First-principles data

PBE gives NaMnF$_3$ in Pm$\bar{3}$m a total magnetic moment per atom of 0.00 μB/atom. WC gives PdAg$_2$ZnAl$_4$ in Amm2 (under biaxial strain of -1.6% in the (010) plane) a calculated energy gap of 0.00 eV. LDA predicts that Li$_3$BiS$_3$ in R3c has a calculated smallest direct gap of 2.629 eV. PBE gives GeSi$_2$ in P$\bar{3}$m1 a cell volume per atom of 21.5 Å³ per atom.